Simulation summary

* O/Re(0001): the mean of r2SCAN and BEEF-vdW O adsorption energy at 1/4 ML -3.56 eV, O adsorption energy from 1/4 to 1/2 ML -3.42 eV, O adsorption energy from 1/2 to 1 ML -2.99 eV, change in work function at 1/4 ML 0.15 eV, upright O vibration at 1/4 ML 538 cm⁻¹, energy of swapping the top two layers under oxygen 0.00 eV/atom
* P for Si in plane 2 (site 1, with 2 Ge and 2 Si as neighbours) at a contact of amorphous Ti0.50(Si,Ge)0.50 on Si0.5Ge0.5, sample 15: HSE06 (VASP, unrelaxed) segregation energy from the bulk -0.95 eV, shift of the electron barrier -0.690 eV
* silicon atom hopping along the O-Si⁴⁺-O linkage in model B of the amorphous SiO₂ network (around site 110, Si-O-Si bond angles of 144° and 135°): HSE06 formation energy relative to the atom in crystalline Si 4.95 eV, energy change in the hop -1.20 eV, migration barrier 0.1 eV
* a Σ3(111) grain boundary in W with C in hole 1: r2SCAN (our DFT code, on a learned potential's structure, mesh ang: 24) segregation energy per defect -2.66 eV, boundary energy 0.23 J/m²
* O2 on Ru(0001), bare: BEEF-vdW (VASP, free layers: 2, k points: 12, layers: 4) O2 dissociation barrier 0.00 eV, O2 dissociative adsorption energy -5.15 eV, work function before O2 arrives 5.20 eV
* Si hopping along Si⁰-Ge(for Si³⁺)-O at a Si(001)/SiO2 interface, model A (entry 1: Si-Si 2.39 Å, Si-O-Si 118°): HSE06 (CP2K, on relaxed structures, arrangements: 3, test path: True) migration barrier 1.21 eV
* Σ13(134) molybdenum grain boundary containing a monovacancy at the compressed site, C substituted at the spacious site and one O atom in interstitial void 3: PET-MAD (a learned potential, grain ang: 13) segregation energy per defect -1.39 eV, boundary energy 0.77 J/m², excess volume 1.15 Å
* Σ9(221) Mo GB + O_Mo (loose site): r2SCAN excess volume 0.915 Å, specific resistance 1.069 fΩ m²